compound & space group & functional & bulk elastic modulus [GPa] \\
\hline
C14H26N2O8 & C2 & r²SCAN+rVV10 & 21 \\